Calculated properties

A Si dangling bond (backed by three Si, a centre of the Pb family) with B in place of the Si near the interface of SiO2 on strained Si0.75Ge0.25(110), lattice-matched in-plane to Si (0.8 Å into the Si0.75Ge0.25 from interface 2) was studied in TASK (remark: one site in one model; the same calculation in HSE06 missed its lab check), where its trap energy ET − EV for the 0/-1 transition, with respect to the Si0.75Ge0.25 valence band equals 0.75 eV. S on Si's site near the interface of pseudomorphic Si0.75Ge0.25 on Si(001) (3.3 Å into the Si0.75Ge0.25 from interface 1) was studied in TASK (remark: one site in one model; the same calculation in HSE06 missed its lab check), where its trap energy ET − EV for the +2/+1 transition, with respect to the Si0.75Ge0.25 valence band equals 0.03 eV and its trap energy ET − EV for the +1/0 transition, with respect to the Si0.75Ge0.25 valence band equals 0.62 eV. Within HSE, a Ge vacancy near the interface of HfO2/SiO2 on Si0.75Ge0.25(001) strained to Si (3.1 Å into the Si0.75Ge0.25 from interface 4, the lower (001) face of Si0.75Ge0.25 against SiO2, at a site bonded to 2 Ge + 2 Si) (remark: one site in one model; one charge is only metastable; not converged with the cell's size; this method missed its lab check) is found to have a trap energy ET − EV for the +2/+1 transition, with respect to the Si0.75Ge0.25 valence band of -0.21 eV, a conduction band minimum of Si0.75Ge0.25 minus the (+2/+1) charge transition level of 1.12 eV, a thermodynamic charge-state transition energy (+2/+1) measured from the valence band top of amorphous HfO2 of 3.29 eV, a trap depth below the conduction band of amorphous HfO2, +2/+1 transition of 2.27 eV, a thermodynamic charge-state transition energy (+2/+1) measured from the valence band top of amorphous SiO2 of 3.86 eV and a trap depth below the conduction band of amorphous SiO2, +2/+1 transition of 3.62 eV.